Simulation summary

| formula | symmetry | method | max. atomic moment [μB] | spontaneous magnetization [T] |
|---|---|---|---|---|
| FeO2 | P42/mnm | r2SCAN | 2.93 | 0.00 |
| Cs<sub>2</sub>LiMnO<sub>4</sub> | Cmc2<sub>1</sub> | r2SCAN | 1.45 | 0.00 |